First-principles data

crystal; space group; theory; incompressibility [GPa]
Ga₆In₆As₁₁P; Amm2; r²SCAN; 60
AuPtLaSi₂; P4/nmm; PET-OMat-S (machine-learned potential); 124
Pd₆Ca₈Sr; R3̄; PET-OMat-S (machine-learned potential); 38
Zn₂Pd₂La; Fmmm; MACE-MPA-0 (machine-learned potential); 77